DFT results

DFT-r2SCAN gives monoclinic K2Ag4S3 (C2/m) a r2SCAN gap without SOC of 0.38 eV.

DFT-r2SCAN predicts that monoclinic Hg2SnS2Br2 (P2_1/c) has a r2SCAN gap without SOC of 2.12 eV.

DFT-r2SCAN gives orthorhombic Li2SiOS2 (Cmc2_1) a r2SCAN gap without SOC of 4.14 eV.

DFT-r2SCAN gives monoclinic C11H15Cl2NO2 (P2_1) a r2SCAN gap without SOC of 4.38 eV.